LuV0.5Mn0.5O3 (Pnma, #62), random alloy by r²SCAN+U → heat of formation -3.12 eV atom⁻¹
(112)-oriented D022 VNi3 surface, VNi3-terminated, with VNi3 beneath by r2SCAN meta-GGA → surface energy γ 2.55 J/m2
WC-type MoP, dilute W solute by r2SCAN meta-GGA (remark: it replaces Mo) → enthalpy of solution at saturation -0.01 eV, ΔV on adding the solute 0.1 Å³ per solute atom
(001)-oriented NbRh surface (Pmma, #51), Nb-terminated, with 2 Rh beneath by r2SCAN meta-GGA → WF 4.34 eV
MgHg2CdTe4 (I-42m, #121), cadmium vacancy (V_{Cd}), at the defect's most favorable μ limit by r²SCAN+rVV10 with HSE06 band edges → ΔH_f (E_F = E_VBM + E_g/2) 1.20 eV
CuZn3InS5 (P1, #1), copper antisite on the zinc site (Cu_{Zn}), Wyckoff site 1a, x = 0.99, y = 0.4, z = 0.79 by r²SCAN with HSE06 band edges (remark: further charges may be stable) → acceptor level (0/1-) above E_v 0.59 eV, acceptor level (0/1-) below E_c 1.59 eV
CuAsO4 (C2/m, #12) by r²SCAN+rVV10 → minimum arsenic–oxygen bond distance d_min 1.82 Å, minimum copper–oxygen bond distance d_min 1.83 Å
Zr2TiN (Immm, #71), nitrogen diffusion via vacancies, path: the easiest that leads in all three directions by r²SCAN on a learned potential's paths → migration energy for three-dimensional diffusion 2.55 eV
(001)-oriented LaMnIrSi2 surface (I-4m2, #119), La-terminated, with Si beneath and, on the other side, Si-terminated, with MnIr beneath by r2SCAN meta-GGA → surface energy γ̄ (mean of top and bottom surfaces) 1.61 J/m2, directionally averaged mean tensile surface stress f 1.1 N/m
PtOF2 (Pca21), (010) surface, ending in F over F and Pt, from the bulk band edges by r²SCAN+rVV10 → electron affinity (EA) 8.27 eV
Sr3TeS2 (Immm, #71), nitrogen substitutional on sulfur (N_{S}) by r²SCAN+rVV10 with HSE06 band edges → luminescence band width at 300 K for capture of an electron by the defect with charge 0 0.48 eV
HfSiO4 (I4_1/amd, #141), complex formed by a silicon vacancy and a phosphorus substitutional on silicon (V_{Si}–P_{Si}) by HSE06 hybrid DFT (remark: P_Si–v_Si can rearrange into a lower defect) → metastable acceptor level (0/1-) above E_v 3.25 eV, metastable acceptor level (0/1-) below E_c 3.99 eV, metastable double acceptor level (1-/2-) above E_v 2.49 eV, metastable double acceptor level (1-/2-) below E_c 4.75 eV